Simulation summary

Crystal	Space group	Theory	Formation energy [eV per atom]
ordered AlP0.4As0.6	R3m, #160	PET-MAD-S 1.6 (machine-learned potential)	-0.66
HfWZr2C4	Pmmm, #47	PET-OMat-S (machine-learned potential)	-0.69
ordered Mg0.75Cd0.25ZnZr	I4mm, #107	r2SCAN meta-GGA	-0.15
LuZnPO	R-3m, #166	r2SCAN+D3(BJ)	-2.06